Computed values

| crystal | symmetry | system | functional | remark | result |
|---|---|---|---|---|---|
| F–Ta pair (neutral atoms, isolated) | - | lowest-lying state found, classical elastic scattering, repulsive part of the interaction, vs. relative kinetic energy | scalar-relativistic CCSD(T) | not checked against measurements | momentum-transport cross section for collisions at 100 eV 2.89 Å²; momentum-transport cross section for collisions at 300 eV 1.80 Å²; momentum-transport cross section for collisions at 1000 eV 0.962 Å²; momentum-transport cross section for collisions at 3000 eV 0.475 Å² |
| a-Si3N4 slab terminated by NH2 (4.3 nm⁻²) and NH (4.3 nm⁻²) | - | H2O adsorbed on a full inhibitor layer of acetic acid (bound by AcOH + NH2* → C2H3O2* + NH3; 4.3 per nm²), 1.16 nm² of surface per supercell | HSE06-D3(BJ)//r2SCAN+rVV10 | r2SCAN+rVV10 missed its lab check on layers' densities and losses; one patch of a glass that a learned potential made; the slab has a lower form | E_ads of the molecule (negative = bound) -0.57 eV |
| BN | F-43m, cubic | substitutional Si on the N site at the (111) intrinsic stacking fault, net charge -1 e | r²SCAN | - | net atomic charge of Si from Bader analysis, site nearest the fault plane 2.65 e; nearest-neighbour distance of Si at the site closest to the fault plane 1.789 angstrom; Bader charge on Si in the bulk-like region far from the fault 2.67 e; distance between Si and its closest neighboring atom, far from the fault 1.785 angstrom |
| clean Al(111) | - | reaction MoO2Cl2 → MoOCl2* + O* (dissociative adsorption), slab model with a 1.10 nm² lateral cell | RPBE//r2SCAN+rVV10 | r2SCAN+rVV10 missed its lab check on barriers; a barrierless path may exist; a higher saddle may lie on the way; a lower path may exist; other bonds change too; the saddle covers only a later part of the step | apparent barrier referenced to separated reactants -1.10 eV; activation energy for the back reaction 1.11 eV |
| SnS-structured SnS in the monolayer limit | - | at -1% biaxial strain, in a form with the cell's two metals shifted opposite ways, on the polar form's lattice | r2SCAN+rVV10 | not checked against measurements | E − E_polar 64.13 meV per 4-atom cell |
| Ru(acac)2(CO)2 adsorbed on Ru(0001) precovered with 7.5 H per nm² | - | 1.59 nm² cell, acac: acetylacetonate | optB88-vdW//rev-vdW-DF2 | the same calculation in rev-vdW-DF2 missed its lab check on clean surfaces | surface binding energy of the adsorbate, Eb (negative if bound) -2.56 eV; coverage-induced change in adsorption energy from the clean surface (positive if weaker) 0.20 eV |
| gas-phase reaction Se(vinyl)2 → Se(vinyl) + vinyl | - | - | a collision-limit estimate on ωB97M-V//PBE0-D3(BJ) | not checked against measurements | maximum possible log10 k∞ at 200 °C, k∞ in s⁻¹ -13.8; maximum possible log10 k∞ at 300 °C, k∞ in s⁻¹ -8.1; maximum possible log10 k∞ at 400 °C, k∞ in s⁻¹ -4.1 |
| ZrCuSiAs | P4/nmm | r2SCAN structure | r2SCAN + SOC | - | ballistic conductance per unit area across the (001) plane 0.141 ×10¹⁵ S/m²; ballistic conductance per unit area across the (100) plane 0.288 ×10¹⁵ S/m²; ballistic conductance per unit area across the (110) plane 0.254 ×10¹⁵ S/m²; ballistic conductance per unit area across the (101) plane 0.276 ×10¹⁵ S/m²; ballistic conductance per unit area across the (111) plane 0.249 ×10¹⁵ S/m² |
| hexagonal close-packed Ti | - | complex of a monovacancy and magnesium on a lattice site, in the lowest-energy configuration along its migration path | r²SCAN | a rival form or path lies close; the same calculation in PBEsol missed its lab check | relaxation volume -2.6 Å3 |
| amorphous gallium zinc oxide with an atomic Ga:Zn ratio of 1:5 | - | O atom (bonded to 1 Ga and 3 Zn; 3.89 Å from the defect) at interstitial H (charge -1; as a hydroxyl; nearest metals Zn at 2.2 Å, Ga at 2.3 Å, Zn at 2.5 Å, Zn at 2.6 Å and Zn at 2.7 Å) | r²SCAN | not checked against measurements; a learned potential made the glass; metals trap two of the electrons, and in HSE06 such forms are almost never as stable as charge +1; includes a lasting rearrangement of the glass; without the cell's charged background, about 0.2 eV higher per unit of positive charge; with the core hole its sign may differ | O 1s XPS binding energy shift (initial-state approximation) referenced to the mean of all O sites in the defect-free film 0.39 eV; initial-state O 1s core-level binding energy shift relative to the same atom in the defect-free structure 0.01 eV |
| ZB GaAs | - | titanium at the gallium position, most stable geometry for each charge state | HSE06 | - | isotropic elastic dipole in charge state +1 with the Fermi level at the VBM (positive for lattice expansion) 2.4 eV |
| amorphous indium gallium zinc oxide with an atomic ratio of In:Ga:Zn = 2:1:2 | - | O atom (bonded to 1 Ga and 3 Zn; 3.31 Å from the defect) at an O vacancy holding one H (charge +1; as H on metal; the missing O was bonded to 2 In and 2 Zn; nearest metals Zn at 1.8 Å, Zn at 1.9 Å, In at 2.2 Å, In at 2.6 Å and Ga at 3.4 Å) | HSE06 on r2SCAN geometries | such values missed their lab check; a learned potential made the glass | C_Q(¹⁷O) -1.92 MHz |